Computed values

Within PBEsol + SOC + Landauer transport, H at the asymmetric grain boundary (Σ75, 52.2°, (3 -4 0)/(2 -11 10)) in face-centered cubic Ir (lowest arrangement found, 3.61 solute atoms per nm²) (remark: the same calculation in r2SCAN missed its lab check on pure metals' clean boundaries) is found to have a segregation-induced change in GB specific resistance of 0.002 fΩ m², an AR of 0.614 fΩ m², a mean probability of electron backscattering into the (3 -4 0) grain for incidence from that grain of 54.6 %, a mean probability of electron backscattering into the (2 -11 10) grain for incidence from that grain of 54.0 % and a specific Landauer conductance (per unit area) of 0.8845 ×10¹⁵ S/m².

Ag at the Σ3 (112)[1-10] symmetric tilt grain boundary in fcc Rh (substituting for Rh, 5.65 solute atoms per nm²) was studied in LAK + Landauer transport (remark: the same calculation in r2SCAN missed its lab check on pure metals' clean boundaries; the solute changed the boundary's structure; may not be converged), where its segregation-induced change in GB specific resistance equals 0.189 fΩ m², its AR equals 0.536 fΩ m², its average electron reflection coefficient equals 55.6 % and its specific Landauer conductance (per unit area) equals 1.037 ×10¹⁵ S/m².

Within PBEsol + Landauer transport, the Ta-doped Σ13 (431)[-111] symmetric tilt GB in fcc Cu (substitutional solute on the Cu site, 3.07 atoms nm⁻²) (remark: the same calculation in r2SCAN missed its lab check on pure metals' clean boundaries; may not be converged) is found to have a segregation-induced change in GB specific resistance of 0.515 fΩ m², an AR of 0.656 fΩ m², an average electron reflection coefficient of 43.1 % and a specific Landauer conductance (per unit area) of 0.6576 ×10¹⁵ S/m².

NiAl (CsCl-type) Σ7(321)[-111] STGB with Co substituted for Al (1.09 solute atoms/nm²) was studied in r2SCAN + Landauer transport (remark: this method missed its lab check on pure metals' clean boundaries; what a magnetic solute adds depends strongly on the functional; may not be converged), where its segregation-induced change in GB specific resistance equals 0.022 fΩ m², its AR equals 0.761 fΩ m², its average electron reflection coefficient equals 44.3 % and its specific Landauer conductance (per unit area) equals 0.5816 ×10¹⁵ S/m².